Computed values

[DFT (PBE)] ordered Mg0.5Zn0.5S0.75Se0.25 (space group Amm2, #38), +2% (100) biaxial strain, out-of-plane dimension fixed: mean nearest-neighbour distance = 2.445 Å, shortest S–X distance (X in the first shell) = 2.412 Å, d_max from S to its first coordination shell = 2.522 Å
[DFT (PBEsol)] β-quartz GeO2 (space group P6222) (remark: doubtful): mean nearest-neighbour distance = 1.736 Å, cell parameter along the c axis = 5.897 Å, ⟨dNN⟩ (Ge site, 4-fold coordination) = 1.736 Å
[DFT (PBEsol)] Co6Cu (space group R-3m, #166), +2% (0001) biaxial strain, out-of-plane dimension fixed: mean nearest-neighbour distance = 2.445 Å, shortest Co–X distance (X in the first shell) = 2.428 Å, d_max from Co to its first coordination shell = 2.550 Å
[DFT (PBEsol)] orthorhombic CaBr2, uniaxially strained by +1% along [010], zero transverse strain: mean nearest-neighbour distance = 2.874 Å, shortest Ca–X distance (X in the first shell) = 2.874 Å, d_max from Ca to its first coordination shell = 2.901 Å